Calculated properties

CF2 adsorbed on bare In0.5Ga0.5As(110), coverage 0.69 per nm², intact / r2SCAN+rVV10 (remark: the alloy is an ordered stand-in; a bond of the surface opens) / closest bonding distance of adsorbate C to surface As 2.04 angstrom / closest bonding distance of adsorbate C to surface Ga 2.00 angstrom / largest Δd(C-F) on adsorption 0.087 angstrom